| Crystal | Method | Remark | ΔG_ads (harmonic approximation, 200 °C, 10 Pa) [eV] | ΔG_ads (harmonic approximation, 300 °C, 10 Pa) [eV] | ΔG_ads (harmonic approximation, 400 °C, 10 Pa) [eV] |
|---|---|---|---|---|---|
| CH₃C(CH₂)NH₂ on Al-terminated NiAl(100) | RPBE//rev-vdW-DF2 | the same calculation in rev-vdW-DF2 missed its lab check on binding energies | -0.15 | 0.14 | 0.44 |